DFT results

GePt4Si3 [Cmc21] by r²SCAN => calculated bandgap energy 0.00 eV
zincblende CdTe, (110) in-plane biaxial strain of +1%, no out-of-plane cell relaxation by Stillinger-Weber (force field) => elastic strain energy 1.418 meV per atom, direction-averaged in-plane stress σip (positive for tension) 0.649 GPa
3R-S2W by PET-OMAD-S (machine-learned potential) (remark: doubtful: it includes the strain energy of another functional's geometry) => E_form -0.91 eV per atom; vs measured: S2W (P63/mmc): formation enthalpy -62 kcal/mol (298 K)
INNaTi [R3m] by r²SCAN => density of electronic states g(E) within roughly 0.2 eV on either side of the Fermi level 0.231 states/eV per atom, average Fermi velocity 2.483 10⁵ m/s, spin polarization around the Fermi energy 87.89 %, maximum local spin moment 0.859 μB
GaN4Sc3 [R-3m], -2.4% (0001) biaxial strain by GGA-PBE => volume 10.7 Å³/atom
Ba2FeHgS4 [P4/mmm], (110) in-plane biaxial strain of +1%, no out-of-plane cell relaxation by GGA-PBEsol => average nearest-neighbour interatomic distance 2.522 Å, shortest S nearest-neighbour distance 2.282 Å, maximum first-shell bond length around sulfur 2.365 Å
SnGeTe2 [P4/nmm] by rev-vdW-DF2 => volume 29.8 Å³/atom
Cu2O [R-3m] by HSE => calculated bandgap energy 2.66 eV; vs measured: Cu2O (cubic): band gap 2.17 eV (0 K, direct)
NbO6Pb2Sc [Amm2], -1.5% (001) biaxial strain by MS2 => harmonic mean of the directional hole effective masses 0.554 m_e, elastic strain energy 5.478 meV per atom, direction-averaged in-plane stress σip (positive for tension) -4.015 GPa
AlAuBr4 [R-3m] by PBE+D3(BJ) => volume 25.1 Å³/atom
O2Zr [P42/nmc], +0.5% strain applied along the [001] axis by GGA-PBEsol (remark: doubtful) => harmonic mean of the directional hole effective masses 1.206 m_e
BaGaIn2NaP4 [P-42m] by r²SCAN => calculated bandgap energy 0.00 eV